Computed values

We ran r²SCAN+U on Cd4CrPaO8 (R3m) and found that its ΔE to next VB (same spin) is 0.00 eV.